Computed values

According to DFT-HSE06, Sc$_{3}$RhGaAl$_{2}$SnGe in Ima2, no. 46 has a computed E$_{g}$ of 0.00 eV.
According to DFT-PBEsol, Ba$_{2}$ZrO$_{4}$ in I4/mmm, no. 139 (same cell size and shape as Ba$_{2}$AlO$_{4}$) has a computed E$_{g}$ of 3.17 eV.
According to PBEsol+DMFT, CaLaMn$_{4}$Ge$_{4}$ in P4/mmm, no. 123 has a computed E$_{g}$ of 0.00 eV.
At the DFT-PBEsol level, Y4Zn3In in R-3m (+1% biaxial strain in the (11-20) plane) shows a computed E$_{g}$ of 0.00 eV.
According to DFT-PBEsol, InTa$_{3}$Bi$_{5}$ in P6/mmm, no. 191 (-3% (10$\bar{1}$0) biaxial strain, out-of-plane dimension fixed) has a computed E$_{g}$ of 0.00 eV.
When SrSnO3 (Pnma) is measured, the optical gap is 3.88 eV (298 K, direct allowed transition, undoped, UV-visible absorption). According to DFT-r2SCAN, tetragonal SrSnO$_{3}$ (-2.4% axial strain in the [110] direction) has a computed E$_{g}$ of 2.67 eV.
According to DFT-HSE06, CoCuAuAgSn$_{4}$ in Cm, no. 8 has a computed E$_{g}$ of 0.00 eV.
At the DFT-r2SCAN level, Sn4S3Te in Cmmm (on the lattice of Pb4S3Te) shows a computed E$_{g}$ of 0.00 eV.
According to M06-SX, Si$_{4}$H$_{8}$N$_{2}$S$_{2}$ in C2/c, no. 15 has a computed E$_{g}$ of 4.65 eV.
According to TPSSh, InSiO$_{3}$ in P$\bar{3}$1m, no. 162 (-3% axial strain in the [1$\bar{1}$00] direction) has a computed E$_{g}$ of 3.06 eV.
According to HSE03, Nb$_{6}$AlGa in Pm$\bar{3}$, no. 200 has a computed E$_{g}$ of 0.00 eV.
According to HISS+SOC, Zr$_{3}$TiC$_{2}$Sn$_{2}$ in P3m1, no. 156 has a computed E$_{g}$ of 0.00 eV.
At the HSE06+D3(BJ) level, CaZnAsI in R$\bar{3}$m, no. 166 shows a computed E$_{g}$ of 1.54 eV.
As measured, S (Fddd) has a band gap of 2.5 eV. According to HSEsol, S in C222$_{1}$, no. 20 has a computed E$_{g}$ of 2.60 eV.
At the AM05 level, Co$_{2}$In in P6$_{3}$/mmc, no. 194 shows a computed E$_{g}$ of 0.00 eV.
At the DFT-HSE06 level, KAsTe$_{3}$ in Immm, no. 71 shows a computed E$_{g}$ of 0.00 eV.
Experimentally, NpN (phase not stated) has a band gap of 0 eV (metallic, no gap). At the r²SCAN+SOC level, NpN in P63mc shows a computed E$_{g}$ of 0.00 eV.
When WO3 (monoclinic) is measured, the band gap is 2.6 eV (approximate value). At the DFT-HSE06 level, tetragonal WO3 in P4/ncc (remark: doubtful: the cell's symmetry or starting geometry may have kept it from a lower structure) shows a computed E$_{g}$ of 1.71 eV.
According to DFT (LDA), TiZnAu in I4mm, no. 107 has a computed E$_{g}$ of 0.00 eV.
According to DFT (LDA), TiZr$_{3}$S$_{4}$Se$_{4}$ in P3m1, no. 156 (same cell size and shape as TiW$_{3}$S$_{4}$Se$_{4}$) has a computed E$_{g}$ of 0.00 eV.
Experimentally, ZnS (phase not stated) has a band gap of 3.7 eV (298 K). At the DFT-r2SCAN level, 10H-ZnS in P63mc shows a computed E$_{g}$ of 2.73 eV.
At the OFR2 level, RuCu$_{3}$Al$_{5}$ in I$\bar{4}$m2, no. 119 shows a computed E$_{g}$ of 0.00 eV.
At the DD-r²SCANH level, C$_{12}$H$_{10}$Cl$_{2}$CdN$_{2}$O$_{4}$ in P$\bar{1}$, no. 2 shows a computed E$_{g}$ of 5.53 eV.
According to DFT-HSE06, Ge3O4 in Pbam (+2.25% shear strain between [100] and [010]) has a computed E$_{g}$ of 2.26 eV.
According to DFT (LDA), Pb3HgSe2Te2 in R-3m has a computed E$_{g}$ of 0.25 eV.
According to SG4, CaLaN in P4/nmm, no. 129 has a computed E$_{g}$ of 0.00 eV.
As measured, unstrained Sr2IrO4 (I41/acd) has a band gap of 0.62 eV (charge gap). At the DFT-HSE06 level, Sr$_{2}$IrO$_{4}$ in P4/mmm, no. 123 ((100) plane strained biaxially by -1%) shows a computed E$_{g}$ of 1.99 eV.
According to DFT-HSE06, BaSiO$_{3}$ in Pm$\bar{3}$m, no. 221 (same cell size and shape as SrSiO$_{3}$) has a computed E$_{g}$ of 4.60 eV.
At the DFT-PBEsol level, In$_{4}$NP$_{2}$As in Pm, no. 6 ((100) plane strained biaxially by -3%) shows a computed E$_{g}$ of 0.00 eV.
According to DFT-PBEsol, NiAl$_{4}$ in I4/m, no. 87 has a computed E$_{g}$ of 0.00 eV.
According to HSE12s, CsKInBi in R3m, no. 160 (pressure: 1.5 GPa) has a computed E$_{g}$ of 0.68 eV.
According to DFT-PBEsol, Au$_{2}$Al$_{3}$ in P$\bar{3}$m1, no. 164 has a computed E$_{g}$ of 0.00 eV.